Computed values

With r2SCAN+rVV10, we obtain for wurtzite-structure GaN with 16.7% of its cation sites occupied by Y ((0001) film at 0% biaxial strain, one quasi-random Ga40Y8N48 cell, lowest unconstrained path found for polarization reversal in 48 formula units) a transition-state volume per cation of 25.00 Å3, a c/a ratio in the transition-state geometry of 1.630 and a theoretical band gap Eg (at the transition state) of 2.02 eV.

Calculations on wurtzite-type AlN containing Hf at 6.25% of cation sites and charge-balancing cation vacancies at 2.08% of cation sites ((0001) film at -1% biaxial strain, one quasi-random Al44Hf3N48 cell) with r2SCAN+rVV10 yield a volume per cation of 21.02 Å3, a unit-cell c/a ratio of 1.618, a u_avg (wurtzite internal parameter) of 0.3826 and a σin-plane, mean (+ tensile, − compressive) of -4.5 GPa.

Calculations on polar orthorhombic (Pca2_1) Hf0.5Zr0.5O2, La on 12.5% of cation sites, Si on 6.25% of cation sites, compensating O vacancies on 3.12% of O sites (stress-free, one quasi-random Hf13Zr13La4Si2O62 cell) with r2SCAN+rVV10 yield a volume per cation of 35.03 Å3 and a mean polar shift of the anions from ideal fluorite positions of 0.219 Å.

Calculations on wurtzite-structure AlN with 16.7% of its cation sites occupied by Gd (stress-free, one quasi-random Al40Gd8N48 cell) with r2SCAN+rVV10 yield a volume per cation of 23.03 Å3, a unit-cell c/a ratio of 1.582 and a u_avg (wurtzite internal parameter) of 0.3852.

Calculations on Pca2_1 HfO2:Si with 6.25% Si on the cation sublattice and 1.56% uncompensated O vacancies on the O sublattice (stress-free, one quasi-random Hf30Si2O63 cell) with r2SCAN+rVV10 yield a volume per cation of 32.71 Å3 and a mean polar shift of the anions from ideal fluorite positions of 0.241 Å.

With r2SCAN+rVV10, we obtain for wurtzite AlN with Sc on 8.33% of the cation sites ((0001) film at -2% biaxial strain, one quasi-random Al44Sc4N48 cell, lowest unconstrained path found for polarization reversal in 48 formula units) a transition-state volume per cation of 21.23 Å3, a c/a ratio in the transition-state geometry of 1.680 and a theoretical band gap Eg (at the transition state) of 4.33 eV.

Calculations on W-substituted orthorhombic Pca2_1 Hf0.5Zr0.5O2 (W on 12.5% of cation sites) compensated by vacancies on 6.25% of cation sites (stress-free, one quasi-random Zr14Hf12W4O64 cell) with r2SCAN+rVV10 (remark: the polar phase is strongly distorted) yield a volume per cation of 34.34 Å3 and a mean polar shift of the anions from ideal fluorite positions of 0.177 Å.

Calculations on wurtzite-structure ZnO with 41.7% of its cation sites occupied by Be (stress-free, one quasi-random Zn28Be20O48 cell, lowest unconstrained path found for polarization reversal in 48 formula units) with r2SCAN+rVV10 yield a transition-state volume per cation of 19.60 Å3, a c/a ratio in the transition-state geometry of 1.684 and a theoretical band gap Eg (at the transition state) of 2.51 eV.

With r2SCAN+rVV10, we obtain for polar o-HfO2 with 12.5% of the cations replaced by Al, placed by filling adjacent cation planes normal to its b axis in turn, and 3.12% of the O sites vacant for compensation (stress-free, Hf28Al4O62 cell) a volume per cation of 32.54 Å3 and a mean polar shift of the anions from ideal fluorite positions of 0.238 Å.

Calculations on wurtzite AlN:B with 8.33% cation substitution and B columns running along the c axis (stress-free, Al44B4N48 cell, lowest unconstrained path found for polarization reversal in 48 formula units) with r2SCAN+rVV10 yield a transition-state volume per cation of 20.20 Å3, a c/a ratio in the transition-state geometry of 1.604 and a theoretical band gap Eg (at the transition state) of 4.58 eV.

With r2SCAN+rVV10, we obtain for Mn-doped, O-deficient tetragonal Hf0.5Zr0.5O2 (P42/nmc) with Mn on 9.38% of cation sites and compensating vacancies on 4.69% of O sites (stress-free, one quasi-random Zr15Hf14Mn3O61 cell) (remark: the tetragonal cell is distorted, and is tetragonal only on average; an electronic state is unsure) a volume per cation of 33.14 Å3 and a net spin moment per supercell from a spin-parallel start of 15 μB.

With r2SCAN+rVV10, we obtain for polar orthorhombic (Pca21) ZrO2 with Ti on 6.25% of the cation sites ((111) film at +3% biaxial strain, one quasi-random Zr30Ti2O64 cell, lowest unconstrained path found for polarization reversal in 32 formula units) (remark: the polar phase is strongly distorted) a transition-state volume per cation of 34.55 Å3 and a theoretical band gap Eg (at the transition state) of 3.71 eV.

With r2SCAN+rVV10, we obtain for wurtzite-structure AlN with 8.33% of its cation sites occupied by Y ((0001) film at +3% biaxial strain, one quasi-random Al44Y4N48 cell) a volume per cation of 22.61 Å3, a unit-cell c/a ratio of 1.505, a u_avg (wurtzite internal parameter) of 0.3947 and a σin-plane, mean (+ tensile, − compressive) of 11.2 GPa.

With r2SCAN+rVV10, we obtain for rock salt AlN with Zn on 12.5% of the cation sites and Hf on 12.5% of the cation sites (stress-free, one quasi-random Al36Zn6Hf6N48 cell) a volume per cation of 18.00 Å3.

Calculations on wurtzite-structure GaN with 41.7% of its cation sites occupied by Sc ((0001) film at -1% biaxial strain, one quasi-random Ga28Sc20N48 cell) with r2SCAN+rVV10 yield a volume per cation of 24.73 Å3, a unit-cell c/a ratio of 1.590, a u_avg (wurtzite internal parameter) of 0.3844 and a σin-plane, mean (+ tensile, − compressive) of -2.6 GPa.

With r2SCAN+rVV10, we obtain for wurtzite AlN with Ca on 16.7% of the cation sites and Ti on 16.7% of the cation sites ((0001) film at +2% biaxial strain, one quasi-random Al32Ca8Ti8N48 cell) a volume per cation of 23.78 Å3, a unit-cell c/a ratio of 1.508, a u_avg (wurtzite internal parameter) of 0.3960 and a σin-plane, mean (+ tensile, − compressive) of 5.9 GPa.

With r2SCAN+rVV10, we obtain for wurtzite-structure AlN with 33.3% of its cation sites occupied by Lu ((0001) film at -3% biaxial strain, one quasi-random Al32Lu16N48 cell, lowest unconstrained path found for polarization reversal in 48 formula units) a transition-state volume per cation of 24.26 Å3, a c/a ratio in the transition-state geometry of 1.691 and a theoretical band gap Eg (at the transition state) of 3.21 eV.

Calculations on polar orthorhombic (Pca21) Hf0.5Zr0.5O2 with Ta on 6.25% of the cation sites and N on 3.12% of the anion sites (stress-free, one quasi-random Hf15Zr15Ta2O62N2 cell, uniform polarization reversal through the tetragonal structure) with r2SCAN+rVV10 yield a transition-state volume per cation of 33.53 Å3 and a theoretical band gap Eg (at the transition state) of 4.18 eV.

With r2SCAN+rVV10, we obtain for antipolar orthorhombic Pbca HfO2 with a calcium cation fraction of 3.12% and a compensating oxygen-vacancy concentration of 1.56% of O sites (clamped to the polar phase's (111) plane at -2% biaxial strain, in its own lowest orientation, one quasi-random Hf31CaO63 cell) a volume per cation of 32.42 Å3 and a σin-plane, mean (+ tensile, − compressive) of -7.4 GPa.

With r2SCAN+rVV10, we obtain for wurtzite-structure GaN with 25% of its cation sites occupied by Sc ((0001) film at -3% biaxial strain, one quasi-random Ga36Sc12N48 cell, lowest unconstrained path found for polarization reversal in 48 formula units) a transition-state volume per cation of 23.73 Å3, a c/a ratio in the transition-state geometry of 1.722 and a theoretical band gap Eg (at the transition state) of 2.84 eV.

With r2SCAN+rVV10, we obtain for orthorhombic antipolar Hf0.75Zr0.25O2 (space group No. 61, Pbca) containing uncompensated oxygen vacancies on 4.69% of the O sublattice (stress-free, one quasi-random Hf24Zr8O61 cell) a volume per cation of 32.89 Å3.

Calculations on antipolar Hf0.5Zr0.5O2 (orthorhombic, Pbca, No. 61) with cation-site occupancies of 12.5% Gd and 6.25% Ge and a compensating O-site vacancy fraction of 3.12% (stress-free, one quasi-random Hf13Zr13Gd4Ge2O62 cell) with r2SCAN+rVV10 yield a volume per cation of 33.94 Å3.

Calculations on polar orthorhombic (Pca21) HfO2 with Mg on 3.12% of the cation sites and compensating vacancies on 1.56% of the O sites (clamped to the polar phase's (111) plane at 0% biaxial strain, in its own lowest orientation, one quasi-random Hf31MgO63 cell) with r2SCAN+rVV10 yield a volume per cation of 33.14 Å3 and a σin-plane, mean (+ tensile, − compressive) of 0.4 GPa.

Calculations on antipolar orthorhombic (Pbca) Hf0.5Zr0.5O2 with Dy on 6.25% of the cation sites and compensating vacancies on 1.56% of the O sites (stress-free, one quasi-random Hf15Zr15Dy2O63 cell) with r2SCAN+rVV10 yield a volume per cation of 33.66 Å3.

With r2SCAN+rVV10, we obtain for scandium-doped AlN, rocksalt phase, doping level 20.8% of cation sites (stress-free, one quasi-random Al38Sc10N48 cell) a volume per cation of 17.84 Å3.

Calculations on (Ga, Y)-codoped w-AlN with Ga on 12.5% and Y on 12.5% of cation sites (stress-free, one quasi-random Al36Ga6Y6N48 cell) with r2SCAN+rVV10 yield a volume per cation of 22.57 Å3, a unit-cell c/a ratio of 1.590 and a u_avg (wurtzite internal parameter) of 0.3836.

Calculations on lanthanum and molybdenum co-doped tetragonal-phase HfO2 (P42/nmc), at 6.25% and 3.12% of cation sites, respectively (stress-free, one quasi-random Hf29La2MoO64 cell) with r2SCAN+rVV10 (remark: the tetragonal cell is distorted, and is tetragonal only on average) yield a volume per cation of 33.80 Å3.

Calculations on (Zn, W)-codoped w-GaN with Zn on 12.5% and W on 4.17% of cation sites (stress-free, one quasi-random Ga40Zn6W2N48 cell) with r2SCAN+rVV10 yield a volume per cation of 23.05 Å3, a unit-cell c/a ratio of 1.623 and a u_avg (wurtzite internal parameter) of 0.3780.

Calculations on polar o-ZrO2 with 3.12% of the cations replaced by Ba and 1.56% of the O sites left vacant as compensation ((001) film at +3% biaxial strain, one quasi-random Zr31BaO63 cell) with r2SCAN+rVV10 yield a volume per cation of 35.73 Å3, a mean polar shift of the anions from ideal fluorite positions of 0.237 Å and a σin-plane, mean (+ tensile, − compressive) of 9.9 GPa.

Calculations on wurtzite-structure Al0.83Sc0.17N with 8.33% of its cation sites occupied by In (stress-free, one quasi-random Al36Sc8In4N48 cell, lowest unconstrained path found for polarization reversal in 48 formula units) with r2SCAN+rVV10 yield a transition-state volume per cation of 22.94 Å3, a c/a ratio in the transition-state geometry of 1.569 and a theoretical band gap Eg (at the transition state) of 3.26 eV.

Calculations on polar o-ZrO2 with 3.12% of the cations replaced by Ni and 1.56% of the O sites left vacant as compensation (stress-free, one quasi-random Zr31NiO63 cell) with r2SCAN+rVV10 yield a volume per cation of 33.92 Å3, a mean polar shift of the anions from ideal fluorite positions of 0.269 Å and a net spin moment per supercell from a spin-parallel start of 2 μB.

With r2SCAN+rVV10, we obtain for La:Hf0.5Zr0.5O2, tetragonal P42/nmc, 6.25% cation-site substitution with 1.56% compensating and 1.56% additional uncompensated O-site vacancies (stress-free, one quasi-random Hf15Zr15La2O62 cell) (remark: the tetragonal cell is distorted, and is tetragonal only on average) a volume per cation of 33.93 Å3.